With GAM, we obtain for Ca12Sn2SiGeO4 (Pmm2) (remark: doubtful: it includes the strain energy of another functional's geometry) an energy of mixing from Ca6SnGeO2 and Ca6SnSiO2 in the Pmma structure of 0.305 meV/atom.